## Sr$_{2}$Ba$_{2}$P$_{2}$O (I4/mmm)
SevenNet-l3i5 (machine-learned potential) results
polycrystalline shear modulus in the Voigt-Reuss-Hill approximation: 22.69 GPa
VRH Young's modulus: 58.34 GPa
C11: 98.00 GPa
C12: 24.88 GPa
C13: 18.99 GPa
C33: 87.30 GPa

## Ag$_{4}$La$_{5}$ (C2/m)
PET-OMat-S (machine-learned potential) results
polycrystalline shear modulus in the Voigt-Reuss-Hill approximation: 11.26 GPa
VRH Young's modulus: 30.89 GPa
Poisson's ratio ν$_{H}$ in the Hill approximation: 0.371
polycrystalline longitudinal elastic wave velocity v$_{l}$: 2.833 km s⁻¹
shear sound speed (polycrystalline): 1.281 km s⁻¹
Debye temperature derived from elastic moduli: 138.0 K

## Cu$_{3}$Co (P$\bar{6}$m2)
EAM (force field) results
polycrystalline shear modulus in the Voigt-Reuss-Hill approximation: 52.03 GPa
VRH Young's modulus: 138.8 GPa
C11: 226.9 GPa
C12: 121.7 GPa
C13: 74.41 GPa
C33: 259.4 GPa

## Co$_{2}$Mn$_{2}$SiGe (Pmn2$_{1}$)
PET-OMat-S (machine-learned potential) results
polycrystalline shear modulus in the Voigt-Reuss-Hill approximation: 68.71 GPa
VRH Young's modulus: 179.9 GPa
highest Γ-point phonon frequency of the simulation cell: 405.0 cm^-1
mixing enthalpy with respect to Pnma MnCoSi and Pnma MnCoGe: 3.964 meV per atom
Poisson's ratio ν$_{H}$ in the Hill approximation: 0.309
polycrystalline longitudinal elastic wave velocity v$_{l}$: 5.841 km s⁻¹

## Mo$_{3}$W$_{2}$Nb$_{2}$C$_{7}$ (P3m1)
MACE-MPA-0 (machine-learned potential) results
polycrystalline shear modulus in the Voigt-Reuss-Hill approximation: 149.1 GPa
VRH Young's modulus: 396.3 GPa
C11: 592.2 GPa
C12: 263.7 GPa
C13: 262.0 GPa
C33: 722.6 GPa

## Pt$_{3}$CoW$_{2}$Ti$_{2}$Si$_{8}$ (C2/m)
PET-OMat-S (machine-learned potential) results
polycrystalline shear modulus in the Voigt-Reuss-Hill approximation: 56.27 GPa
VRH Young's modulus: 151.6 GPa
highest Γ-point phonon frequency of the simulation cell: 414.0 cm^-1
Poisson's ratio ν$_{H}$ in the Hill approximation: 0.347
polycrystalline longitudinal elastic wave velocity v$_{l}$: 5.034 km s⁻¹
shear sound speed (polycrystalline): 2.434 km s⁻¹

## Cu$_{3}$Ni$_{7}$ (C2/m)
PET-OMat-S (machine-learned potential) results
polycrystalline shear modulus in the Voigt-Reuss-Hill approximation: 77.90 GPa
VRH Young's modulus: 205.5 GPa
Poisson's ratio ν$_{H}$ in the Hill approximation: 0.319
polycrystalline longitudinal elastic wave velocity v$_{l}$: 5.684 km s⁻¹
shear sound speed (polycrystalline): 2.930 km s⁻¹
Debye temperature derived from elastic moduli: 439.1 K

## Sc$_{6}$S$_{2}$Se (C2/m)
PET-MAD-S 1.6 (machine-learned potential) results
polycrystalline shear modulus in the Voigt-Reuss-Hill approximation: 40.13 GPa
VRH Young's modulus: 102.6 GPa
highest Γ-point phonon frequency of the simulation cell: 308.5 cm^-1
Poisson's ratio ν$_{H}$ in the Hill approximation: 0.278
polycrystalline longitudinal elastic wave velocity v$_{l}$: 5.812 km s⁻¹
shear sound speed (polycrystalline): 3.224 km s⁻¹

## MgMnIn4S8 (R3m)
PET-OMat-S (machine-learned potential) results
polycrystalline shear modulus in the Voigt-Reuss-Hill approximation: 22.38 GPa
VRH Young's modulus: 60.03 GPa
C11: 106.9 GPa
C12: 48.60 GPa
C13: 39.44 GPa
C33: 100.4 GPa

## AgCuHPS$_{4}$ (P1)
PET-OMat-S (machine-learned potential) results
polycrystalline shear modulus in the Voigt-Reuss-Hill approximation: 18.46 GPa
VRH Young's modulus: 46.32 GPa
highest Γ-point phonon frequency of the simulation cell: 2468 cm^-1
mixing enthalpy with respect to P1 Ag$_{2}$HPS$_{4}$ and P1 Cu$_{2}$HPS$_{4}$: -0.213 meV per atom
Poisson's ratio ν$_{H}$ in the Hill approximation: 0.255
polycrystalline longitudinal elastic wave velocity v$_{l}$: 3.927 km s⁻¹

## rock salt HfN (Fm$\bar{3}$m)
MACE-MPA-0 (machine-learned potential) results
polycrystalline shear modulus in the Voigt-Reuss-Hill approximation: 128.6 GPa
VRH Young's modulus: 335.0 GPa
C11: 505.7 GPa
C12: 172.2 GPa
C44: 107.9 GPa
Poisson's ratio ν$_{H}$ in the Hill approximation: 0.303
expt.: shear modulus 202 GPa (cubic), Young's modulus 464 GPa (NaCl type), C11 679 GPa (rock salt), C12 119 GPa (rock salt), C44 150 GPa (rock salt), Poisson's ratio 0.25 (cubic)

## Al$_{2}$Ag$_{2}$Se$_{3}$Te (C2)
PET-OMat-S (machine-learned potential) results
polycrystalline shear modulus in the Voigt-Reuss-Hill approximation: 17.53 GPa
VRH Young's modulus: 46.94 GPa
Poisson's ratio ν$_{H}$ in the Hill approximation: 0.339